Computed values

formula, symmetry, case, method, remark, result
UO2Br, Cmcm, +1.6% uniaxial strain along [100], HSE06+D3(BJ), -, largest on-site spin moment 0.856 μB; energy relative to the unstrained structure 6.314 meV/atom; stress along the uniaxial loading direction (positive for tension) 6.197 GPa
TiCoNiAl, F-43m, -, HSE06, doubtful, largest on-site spin moment 1.607 μB